r2SCAN gives monoclinic Gd5O4(SeO3)2Br3 (space group C2/m, No. 12) a ΔE_f of -2.69 eV/atom.